rev-vdW-DF2 predicts that a bilayer of GaSe-type Ga2SSe (Se-Ga-Ga-S from the bottom) on ZrS2 in AbC BccB stacking (sites lettered from the bottom, anions in capitals, strained to a common lattice) (remark: not checked against measurements) has a calculated band-gap energy of 0.61 eV. r²SCAN+rVV10 gives the band of the O-H stretch of weakly hydrogen-bonded OH bonded to two Ir (one mode per cell) at the reacting site after the step H2O → OH* + H* (H2O dissociates at a bond to H) on bare Ir(111) surface (1.0 nm² cell) (remark: such values missed their lab check in r2SCAN+rVV10; the product may have lower forms; rough for a hydrogen-bonded group) a band position with Morse anharmonic correction of 3406 1/cm. r²SCAN gives an In atom (bonded to 6 O; 3.53 Å from the defect) at an O vacancy (charge 0; the missing O was bonded to 4 In; nearest metals In at 2.0 Å, In at 2.2 Å, In at 2.5 Å, In at 2.5 Å and In at 3.4 Å) in In$_2$O$_3$ in the amorphous state (remark: such values missed their lab check, which had only other elements; a learned potential made the glass; it may ionize in a larger cell) a nuclear quadrupole interaction constant C_Q(¹¹⁵In) of -196 MHz and an electric-field-gradient (EFG) asymmetry η of 0.05. r²SCAN ΔSCF predicts that a metal with a share of the trapped electrons at an O vacancy (charge 0) in amorphous multicomponent oxide with In, Ga and Zn cations in a mole ratio of 1:3:2 (remark: not checked against measurements; a learned potential made the glass; some sites include a lasting rearrangement of the glass) has an average Ga 2p chemical shift at 35 gallium sites from the mean gallium binding energy in the defect-free film of -0.32 eV, a minimum Ga 2p core-level shift (CLS) across 35 Ga sites, referenced to the mean Ga binding energy in the defect-free film of -0.77 eV, a Ga 2p binding energy minus its mean over Ga atoms in the defect-free film, highest of 35 sites where the atom in question is Ga of 0.25 eV, a 1σ scatter in ΔE$_B$(Ga 2p) over 35 sites where the atom is Ga of 0.25 eV, a mean shift in Ga 2p core-electron binding energy (ΔCEBE) across the 32 sites whose first coordination shell is 3 O, measured from the Ga average in the defect-free film of -0.33 eV and a mean shift in Ga 2p core-electron binding energy (ΔCEBE) across the 3 sites whose first coordination shell is 4 O, measured from the Ga average in the defect-free film of -0.22 eV. LAK on r²SCAN geometries gives a Ga atom (bonded to 5 O; 3.48 Å from the defect) at an O vacancy holding one H (charge +1; as H on metal; the missing O was bonded to 3 Ga and 1 Zn; nearest metals Ga at 1.8 Å, Ga at 2.0 Å, Ga at 2.4 Å, Zn at 2.6 Å and Ga at 3.6 Å) in amorphous In-Ga-Zn oxide (In:Ga:Zn = 1:4:1) (remark: such values missed their lab check; a learned potential made the glass) a ⁷¹Ga C_Q of 15.3 MHz. r²SCAN predicts that an O atom (bonded to 1 In and 3 Zn; 3.13 Å from the defect) at an O vacancy holding one H (charge +1; as H on metal; the missing O was bonded to 2 In and 2 Zn; nearest metals Zn at 1.9 Å, In at 2.3 Å, Zn at 2.6 Å, In at 2.7 Å and Zn at 3.1 Å) in a-In-Zn-O (cation ratio In:Zn = 1:2) (remark: such values missed their lab check; a learned potential made the glass) has a ¹⁷O QCC (C_Q) of -3.15 MHz and an electric-field-gradient (EFG) asymmetry η of 0.87. ωB97X-D3(BJ) predicts that the transition state for the gas-phase protolysis reaction SnH(CH$_3$)$_3$ + H$_2$ → SnH$_2$(CH$_3$)$_2$ + CH$_4$ (singlet path) has a r(Sn–C) for the bond being broken of 2.44 Å, a Sn-C Mayer bond order (breaking bond) of 0.47, a breaking H–H bond length of 1.15 Å, a breaking-bond H-H bond order (Mayer) of 0.38, a forming Sn–H bond length of 2.11 Å and a Mayer's bond order for the nascent tin-hydrogen bond of 0.36. DD-PBE0 on HSE06 geometries predicts that a vacancy of O next to a vacancy of Y in cubic Y2O3 (Ia-3) (charge -2, spin 1/2, on the Y site with 6 O at a mean 2.28 Å, about C1 symmetry, nucleus: Y with 5 O at 2.22 to 2.30 Å, 4.2 Å from the atom with the most spin) (remark: hardly checked against measurements for such a metal; the orbital term is left out, and may be large; the isotropic part lacks core polarization) has an A$_{iso}$(⁸⁹Y) of -85.9 MHz and a ⁸⁹Y dipolar hyperfine coupling constant T (A∥ = A$_{iso}$ + 2T) of -6.96 MHz.